First-principles data

* wurtzite AlN with Zn on 16.7% of the cation sites and Zr on 16.7% of the cation sites, (0001) film at +1% biaxial strain, one quasi-random Al32Zn8Zr8N48 cell: PBEsol (remark: the same calculation in r2SCAN+rVV10 missed its lab check) kt2 (electromechanical coupling) 17.6 %
* the gas-phase reaction SiMe3(GeH3) → SiMe3 + GeH3: a collision-limit estimate on CCSD(T)//PBE0-D3(BJ) (remark: not checked against measurements) log₁₀ of the upper-bound high-pressure-limit rate coefficient in s⁻¹ at 200 °C -16.7, log₁₀ of the upper-bound high-pressure-limit rate coefficient in s⁻¹ at 300 °C -10.6, log₁₀ of the upper-bound high-pressure-limit rate coefficient in s⁻¹ at 400 °C -6.3
* Si(100)-(2×1) with one OH and one H on each dimer (OH all on the same side of the row) and adsorbed SiH₃, coverage 0.85 per nm², intact: r2SCAN+rVV10 (remark: not checked against measurements; at best metastable, as a reacted form is lower in r2SCAN+rVV10; a bond of the surface opens) Ead (negative values indicate attraction to the surface) -0.84 eV
* gaseous SiH2F2, 10 Pa in 100 Pa of N2: unimolecular rate theory on PBE0-D3(BJ) (remark: the same calculation in ωB97M-V missed its lab check on main-group rates) log10 of the total first-order rate constant for one-step unimolecular decomposition, in s⁻¹, at 100 °C -34.6, log10 of the total first-order rate constant for one-step unimolecular decomposition, in s⁻¹, at 200 °C -24.4, log10 of the total first-order rate constant for one-step unimolecular decomposition, in s⁻¹, at 300 °C -17.8, log10 of the total first-order rate constant for one-step unimolecular decomposition, in s⁻¹, at 400 °C -13.2
* BN (F-43m), interstitial N, charge +1, spin 1, about D2d symmetry, nucleus: N with 4 B at 1.52 to 1.58 Å, 2.25 Å from the atom with the most spin, mean of 8 alike: r2SCAN on HSE06 geometries (remark: the sign means little, as η is near 1) ¹⁴N nuclear quadrupole coupling constant -0.51 MHz
* step in which adsorbed CHC(CF₃)O and adsorbed O react to give adsorbed CC(CF₃)O and adsorbed OH on Rh(211): r2SCAN+rVV10//rev-vdW-DF2 (remark: the same calculation in rev-vdW-DF2 missed its lab check; the slab's lower magnetic state isn't used) ΔE‡ from the separately adsorbed reactants 0.81 eV
* bond-breaking step NH₃* → NH₂* + H* on oxygen-precovered ruthenium (0001), 11.8 O nm⁻², 1.02 nm² cell: rev-vdW-DF2 N-H bond length in the transition state (breaking bond) 1.71 angstrom, imaginary frequency of the transition state (magnitude, rigid slab) 838 cm-1, q_ads(TS), net Bader charge -0.17 e, change in forward activation energy on including zero-point energy -0.28 eV
* the reaction HCOOH* → COOH* + H* on Mo(110) precovered with 2.7 CH2CHCH2 per nm², 1.12 nm² cell: rev-vdW-DF2 (remark: this method missed its lab check on clean surfaces' barriers; any barrier to entering the layer is left out) saddle-point energy with respect to the gaseous reactant -1.13 eV
* zinc-blende Ge₀.₅Si₀.₅, tantalum on the silicon site, ordered model, charge +1, Ta relaxed off the site, like an interstitial beside a vacancy: r2SCAN minimum tantalum–silicon separation within the combined coordination environment of Ta and its starting site 2.48 angstrom, longitudinal spring constant between tantalum and its nearest silicon atom among the neighbors of its relaxed and initial positions 8.8 eV/Å², interatomic distance from Ta to each of its 2 nearest Ge among the neighbours of Ta and of its original site 2.59 angstrom, Ta–Ge bond-stretching force constant k (2 closest Ge among the neighbours of Ta and of its original site) 6.4 eV/Å², tantalum–silicon separation (2nd–3rd closest Si atoms neighbouring Ta or its initial position) 2.60 angstrom, longitudinal force constant between Ta and each of the 2nd to 3rd nearest Si atoms neighboring it or its starting site 5.3 eV/Å²
* the aqueous cleavage of the Si-O bond of Si(OH)2-O in the ring Si(OH)2O(SiH2O)3 (a cluster model of SiO2) by F⁻, 3 further explicit waters, etchant at 1 mol/L, associative path: PBE0-D3(BJ)/SMD//B3LYP-D4 (remark: this method missed its lab check) G_rel of the reactant complex (RC) at 25 °C, with the infinitely separated reactants set to zero 12.5 kJ/mol, Gibbs free energy of the first transition state (Si-F bond formation) relative to the separated reactants at 25 °C 39.5 kJ/mol, ΔG(INT) vs. separated reactants (adduct, 25 °C) 32.6 kJ/mol, ΔG(isolated reactants → transition state 2) for cleavage of the Si–O bond at 25 °C 60.8 kJ/mol, ΔG(separated reactants → product complex) at 25 °C 26.4 kJ/mol
* cuprite (cuprous oxide), nickel on the copper site, with the pure elements as reservoirs: r2SCAN with HSE06 band edges (remark: not checked against measurements) ΔHf (EF = E_VBM + Eg/2) 0.37 eV, equilibrium charge state for a mid-gap Fermi level 0.00 e
* single water molecule incorporated molecularly or as two hydroxyl groups in amorphous indium gallium zinc oxide (In:Ga:Zn = 1:1:2), mean over sites beside voids: DD-PBE0 (remark: a learned potential made the glass; not checked against measurements, and a related check on crystals missed) energy of the dissociated state (two OH groups) relative to the molecular state -0.58 eV
* non-crystalline In–Ga–Zn oxide with [In]:[Ga]:[Zn] = 1:1:4, Zn atom (bonded to 4 O at 1.90 to 2.05 Å), defect-free, quenched sample 4: r2SCAN with semicore states (remark: such values missed their lab check; a learned potential made the glass) ⁶⁷Zn C_Q 19.4 MHz
* gaseous RhS2⁺, triplet, rearranged, cation of: rhodium disulfide: ωB97M-V//ωB97X-D3(BJ) (remark: the singlet is spin-contaminated, so the true gap is probably about twice this; a ground state's spin is unsure) electronic energy difference (singlet minus triplet) 0.01 eV
* non-crystalline In–Ga–Zn oxide with [In]:[Ga]:[Zn] = 1:4:1, In atom (bonded to 5 O at 2.02 to 2.24 Å), defect-free, quenched sample 1: r2SCAN with semicore states (remark: such values missed their lab check, which had only other elements; a learned potential made the glass) ¹¹⁵In C_Q 151 MHz
* gas-phase reaction CH3CHCCCH2 → CH2CCCCH2 + H2: PBE0-D3(BJ) (remark: not checked against measurements) reaction enthalpy at 298 K 166.9 kJ/mol, ΔS at 298 K and 1 bar 106 J/(mol K)
* quartz (silica) (P3₂21, #154), pair made of nitrogen on the oxygen site and an interstitial hydrogen atom, charge +1, spin 1/2, about C1 symmetry, nucleus: H with 1 N at 1.03 Å, part of the defect, 1.03 Å from the atom with the most spin: HSE06 isotropic hyperfine constant a of the ¹H nucleus -58.6 MHz, ¹H anisotropic hyperfine constant b (A∥ = a + 2b) 28.2 MHz, ∫(ρ↑ − ρ↓) dV over the atom's Voronoi cell 0.050 electrons, l = 0 projected spin population in the atom's PAW sphere -0.014 electrons, local p-channel spin population (PAW-sphere projection) 0.007 electrons
* Ge-substituted Pca2₁ Hf₀.₅Zr₀.₅O₂, 6.25% of cation sites, (001) film at 0% biaxial strain, one quasi-random Hf15Zr15Ge2O64 cell, uniform polarization reversal with oxygen crossing the cation planes, through Pbcm: r2SCAN (remark: the same calculation in r2SCAN+rVV10 missed its lab check; real films switch at far lower fields) Ec,int from the path's maximum slope, forward direction 19.8 MV/cm, intrinsic coercive field for backward switching, from the steepest slope of the energy path 19.9 MV/cm
* monoclinic HfO2 (P21/c), Sn on Hf's site, net spin 1 μB at charge +1 and 0 μB at charge 0: HISS (remark: the host also self-traps holes; such barriers missed their lab check, and real ones can be far lower) hole capture barrier Eb (classical, CCD, initial charge state q = 0) 0.09 eV
* Ti(CH3)Cl adsorbed on N/Ti-terminated TiN(100): rev-vdW-DF2 shortest interfacial Ti–N bond, adsorbate Ti to surface N 1.88 angstrom, shortest Ti_ads–Ti_surf distance 2.88 angstrom, shortest interfacial C–Ti bond, adsorbate C to surface Ti 2.47 angstrom, shortest interfacial Cl–Ti bond, adsorbate Cl to surface Ti 2.66 angstrom, d_Ti–C of the adsorbed species 2.08 angstrom, d_max(C-H) within the adsorbate 1.12 angstrom
* breakdown of CH₃C already adsorbed on Si-terminated Mo₃Si(110) into CH₃* and adsorbed C: harmonic transition-state theory on RPBE//rev-vdW-DF2 log10(kf/s⁻¹) at 200 °C -7.4, log10(kf/s⁻¹) at 300 °C -3.8, log10(kf/s⁻¹) at 400 °C -1.4, log10 kb (s⁻¹ per site, unit coverages) at 300 °C 1.8
* gaseous Ge(OH)3, name: trihydroxogermanium: PBE0-D3(BJ)//ωB97X-D3(BJ) (remark: not checked against measurements) IE_v 8.91 eV, first adiabatic ionization energy 7.71 eV, electron affinity at the fixed neutral geometry 1.44 eV, adiabatic electron affinity (EA_a) 2.37 eV, anion vertical detachment energy 3.15 eV
* (100) crystal face of the δ form of ZnCl₂, reaction Zn(PMe3)* + 2 Cl* → Zn vacancy + ZnCl2(PMe3)(g) at a top Zn atom (originally bonded to 4 Cl), 1.82 nm² cell: HSE06-D3(BJ)//r2SCAN+rVV10 (remark: not checked against measurements) ΔE_des of the etch product 2.63 eV
* layered hexagonal (held flat) AlN with Er on 16.7% of the cation sites, stress-free, one quasi-random Al40Er8N48 cell: HSE06 on r2SCAN+rVV10 geometries (remark: not checked against measurements; 4f levels left out) ΔEv relative to wurtzite (anion alignment) 1.27 eV, lowest unoccupied level relative to that of the wurtzite phase, aligned at the anions -0.14 eV
* missing oxygen atom in amorphous In-Ga oxide with an In-to-Ga atomic ratio of 1:5, 180-atom sample no. 8: HISS + transition-state theory with r2SCAN prefactors (remark: a learned potential made the glass; not checked against measurements) lg(D / cm² s⁻¹) at 100 °C for q = +2 -21.8, lg(D / cm² s⁻¹) at 200 °C for q = +2 -17.5, lg(D / cm² s⁻¹) at 300 °C for q = +2 -14.6, lg(D / cm² s⁻¹) at 400 °C for q = +2 -12.7
* Ir(CH2CHCHCH2)Cp adsorbed on Ir(111): r2SCAN+rVV10//rev-vdW-DF2 (remark: the same calculation in rev-vdW-DF2 missed its lab check) formation energy (against Ir(CH2CHCHCH2)Cp(g)) -1.34 eV, energy of formation from Ir(s), CH₄(g) and H₂(g) 11.31 eV
* the gas-phase silylation SiCl(CH3)3 + SiH4 → CH3SiCl(CH3)SiH3 + CH4: CCSD(T)//ωB97X-D3(BJ) (remark: not checked against measurements) enthalpy of reaction at 298 K 12.6 kJ/mol
* Zn-Sn co-doped wurtzite AlN with 12.5% Zn and 12.5% Sn on the cation sites, stress-free, one quasi-random Al36Zn6Sn6N48 cell, single domain: r2SCAN (remark: not checked against measurements) second-order elastic constant C11 354 GPa, second-order elastic constant C12 130 GPa, second-order elastic constant C13 102 GPa, second-order elastic constant C33 342 GPa, second-order elastic constant C44 100 GPa
* AlMe3 adsorbed on GaAs(100)-(2×2), ending in As-S pairs, coverage 0.78 per nm², intact: RPBE-D3//r2SCAN+rVV10 (remark: not checked against measurements; at best metastable, as a reacted form is lower in r2SCAN+rVV10) energy of adsorption from one-half of an isolated hexamethyldialuminum molecule -0.47 eV
* Rh(111)/double-layer graphene coincidence interface containing F, one solute atom per 0.81 nm², matched at 13:16 surface cells, rotated by 13.9°, graphene strained by -1.6% and -1.6%: rev-vdW-DF2 (remark: the same calculation in r2SCAN missed its lab check; an idealized interface, with no sites tried inside the graphene) Rice-Wang embrittlement energy per solute atom, signed negative for embrittlers and positive for cohesion enhancers, solute ending up on the Rh fracture surface -0.60 eV
* La₃Ni₃Zn (Cmcm, #63), r2SCAN structure, axes a < b < c: LAK Sharvin conductance per unit area through the (111) plane 0.419 ×10¹⁵ S/m²
* amorphous InGaZnO4, O atom (of a hydroxyl; neighbours In at 2.19 Å (which has 6 O), In at 2.27 Å (5 O); H at 0.981 Å; 0.98 Å from the defect) at interstitial H (charge -1; as a hydroxyl; nearest metals Ga at 2.4 Å, In at 2.5 Å, In at 2.7 Å, In at 2.9 Å and In at 3.1 Å): HSE06 ΔSCF on r2SCAN geometries (remark: a learned potential made the glass; metals trap two of the electrons, and in HSE06 such forms are almost never as stable as charge +1; includes a lasting rearrangement of the glass; without the cell's charged background, about 0.2 eV higher per unit of positive charge) oxygen 1s core-level binding energy minus its mean value in the film without defects 1.02 eV